DFT results

At the r2SCAN level, N solute at the bcc Mo Σ3 (110) twist boundary (interstitially segregated, 4.75 solute atoms per square nanometre) shows a d_min(N-Mo) of 2.05 Å, a Bader charge qB of the N impurity of -1.51 e and an increase in normal expansion over the pure, solute-free grain boundary of 0.22 Å.